BaMg2 [P63/mmc], neutral Mg vacancy (6-fold site), 36-atom cell by r2SCAN -> average displacement of first-nearest-neighbor atoms away from the defect site 0.053 angstrom, largest displacement magnitude among host-lattice atoms 0.063 angstrom
MgPt2Ga [P63/mmc], neutral Mg vacancy, 32-atom cell by r2SCAN -> average displacement of first-nearest-neighbor atoms away from the defect site -0.023 angstrom, largest displacement magnitude among host-lattice atoms 0.051 angstrom
Pt5S4Se3Te3 [P3m1, no. 156], neutral Te vacancy (site 2 of 3), 45-site supercell by r2SCAN+D3(BJ) -> average displacement of first-nearest-neighbor atoms away from the defect site -0.043 angstrom, largest displacement magnitude among host-lattice atoms 0.104 angstrom
Ca3Au8Sn3 [P-1, no. 2], neutral antisite Sn on the Ca sublattice (next to 12 Au and 4 Sn), 28-site supercell by r2SCAN -> average displacement of first-nearest-neighbor atoms away from the defect site 0.006 angstrom, largest displacement magnitude among host-lattice atoms 0.146 angstrom
GeSi2 [Fmmm, no. 69], neutral Si vacancy (site 3 of 3), 60-site supercell by PBEsol -> average displacement of first-nearest-neighbor atoms away from the defect site -0.333 angstrom, largest displacement magnitude among host-lattice atoms 0.378 angstrom
TiMo3S2Se6 [P3m1], neutral S vacancy (site 1 of 2), 48-atom cell by r2SCAN+rVV10 -> average displacement of first-nearest-neighbor atoms away from the defect site -0.014 angstrom, largest displacement magnitude among host-lattice atoms 0.088 angstrom
CuZr2Sb3 [P-4m2, no. 115], neutral Sb vacancy (8-fold site), 24-site supercell by r2SCAN -> average displacement of first-nearest-neighbor atoms away from the defect site 0.017 angstrom, largest displacement magnitude among host-lattice atoms 0.105 angstrom
KTlCl2 [P4/mmm, no. 123], neutral Tl vacancy, 32-site supercell by r2SCAN -> average displacement of first-nearest-neighbor atoms away from the defect site 0.080 angstrom, largest displacement magnitude among host-lattice atoms 0.305 angstrom